PBE+D3(BJ) predicts that HfTe2 (hafnium ditelluride) (space group P-3m1) has a ΔH_f of -0.8 eV atom⁻¹.
PET-OMAD-S (machine-learned potential) gives Al2 As1 In6 P7 (space group P3m1) a ΔH_f of -0.3 eV atom⁻¹.
r2SCAN+rVV10 gives Br6 Cs2 Pb1 Zn1 (space group Pmm2) a ΔH_f of -1.6 eV atom⁻¹.
vdW-DF-cx gives Al2Se3 (aluminium selenide) (space group P6_1) (remark: doubtful: it includes the strain energy of another functional's geometry) a ΔH_f of -0.9 eV atom⁻¹. Experimentally, Al2Se3 (phase not stated) has a formation enthalpy of -135 kcal/mol, or -1.17 eV/atom (298 K).
PBEsol gives Ge1 Ni1 Si1 Ti1 (space group Pm) a ΔH_f of -0.5 eV atom⁻¹.
PBEsol gives GaAs (gallium(III) arsenide) a ΔH_f of -0.3 eV atom⁻¹. In the lab, it shows a formation enthalpy of -71 kJ/mol (298 K).
r²SCAN gives Nb1 O8 Ta2 Ti1 (space group Cmmm) (remark: doubtful: it includes the strain energy of another functional's geometry) a ΔH_f of -3.0 eV atom⁻¹.
rev-vdW-DF2 predicts that Ga2SeTe2 (space group R3m) has a ΔH_f of -0.2 eV atom⁻¹.
PBEsol gives Ba1 Mo1 S4 (space group I4_1/a) a ΔH_f of -1.0 eV atom⁻¹.
LDA predicts that Pb2ZrTiO6 (PZT 50/50) (space group P4mm) (remark: doubtful: it includes the strain energy of another functional's geometry) has a ΔH_f of -2.7 eV atom⁻¹.
PBE predicts that Ge1 La1 Si1 V2 (space group Imma) has a ΔH_f of -0.4 eV atom⁻¹.
r²SCAN gives Sc6Y2CN (space group Fm-3m) a ΔH_f of -0.4 eV atom⁻¹.
MACE-MPA-0+D3(BJ) (machine-learned potential) gives O1 S1 Yb2 (space group P4/mmm) a ΔH_f of -2.6 eV atom⁻¹.
r2SCAN+rVV10 predicts that Hf1 Mo1 Se3 Te1 (space group P3m1) has a ΔH_f of -0.8 eV atom⁻¹.
PET-OMat-S (machine-learned potential) gives K2LiInCl6 (space group P4/mmm) a ΔH_f of -1.7 eV atom⁻¹.
PBE predicts that Si2CGe (space group Pmm2) has a ΔH_f of 0.4 eV atom⁻¹.
PET-OMat-S (machine-learned potential) gives Sb2 Te5 Zn2 (space group P-3m1) (remark: doubtful: it includes the strain energy of another functional's geometry) a ΔH_f of -0.1 eV atom⁻¹.
r2SCAN+rVV10 predicts that Hf3TiAl2C2 (space group P-6m2) (remark: doubtful: it includes the strain energy of another functional's geometry) has a ΔH_f of -0.8 eV atom⁻¹.
PBE gives Ag1 Mg1 N1 (space group P6_3/mmc) a ΔH_f of 0.2 eV atom⁻¹.
SevenNet-0 (machine-learned potential) predicts that Hf1 Pd5 (space group F-43m) has a ΔH_f of -0.5 eV atom⁻¹.
PBEsol gives Ge2 Pb1 Si1 (space group Cm) a ΔH_f of 0.2 eV atom⁻¹.
PBEsol+D3(BJ) predicts that PbGe7 (space group Pmm2) has a ΔH_f of 0.1 eV atom⁻¹.
SevenNet-l3i5 (machine-learned potential) predicts that YAlO3 (yttrium orthoaluminate) (space group I4/mcm) has a ΔH_f of -3.3 eV atom⁻¹. When YAlO3 (perovskite, Pnma) is measured, the formation enthalpy is -1813.4 kJ/mol (298 K).
PBEsol gives Cd3 Mg1 O4 (space group P3m1) a ΔH_f of -1.4 eV atom⁻¹.